Computed values

With GGA-PBEsol, we obtain for Cs24Pr7CrO24 (space group Cm) a volume of 27 Å³ per atom. With r2SCAN+rVV10, we obtain for Pb3GeI8 (space group R-3m, rhombohedral) a volume of 40 Å³ per atom. Calculations on Ge6SiO8 (space group F-43m, cubic) with r²SCAN yield a volume of 16 Å³ per atom. Calculations on NdPtAl (space group Pnma) with r²SCAN yield a volume of 21 Å³ per atom.